PET-OMat-S (machine-learned potential) run on SnAg2Te3 (space group Imm2, #44) finished: mean atomic volume = 34.5 Å3/atom
DFT-r2SCAN run on Pd4PtNiMg6 (space group I4/mmm, #139), [001] axis strained uniaxially by +1.6% finished: mean atomic volume = 15.4 Å3/atom